* C4SiTi2W (P3m1), tantalum on the tungsten site, 1 in 4: r2SCAN+rVV10 density of states within about 0.4 eV of the Fermi level 0.245 states/eV per atom
* B2 AlRu (Pm-3m): OFR2 density of states within about 0.4 eV of the Fermi level 0.758 states/eV per atom
* tetragonal GeP (I4mm), neutral Ge-on-P antisite, 32-atom cell: HSE density of states within about 0.4 eV of the Fermi level 0.214 states/eV per atom
* LuMn6Sn6 (P6/mmm), Sb substituting for Sn (site 2 of 3), 1 in 18: r²SCAN density of states within about 0.4 eV of the Fermi level 0.660 states/eV per atom, spin polarisation near the Fermi level -43.58 %, net spin moment of the cell 61.5 μB, largest spin moment on one atom 3.754 μB
* Al3NiPt (P3m1): LAK density of states within about 0.4 eV of the Fermi level 0.213 states/eV per atom
* C5Mo2Si2Ti (R3m), neutral silicon monovacancy (site 1 of 2), 40-atom cell: HSE density of states within about 0.4 eV of the Fermi level 0.301 states/eV per atom
* Hf2MnCo3 (R-3m), neutral Mn vacancy, 24-atom cell: HISS density of states within about 0.4 eV of the Fermi level 0.411 states/eV per atom, spin polarisation near the Fermi level -0.37 %, net spin moment of the cell 20.38 μB, largest spin moment on one atom 3.529 μB
* Ag3BiTe4 (C2/m), neutral Ag-on-Te antisite (next to 5 Ag and 1 Bi), 24-atom cell: GGA-PBEsol density of states within about 0.4 eV of the Fermi level 0.428 states/eV per atom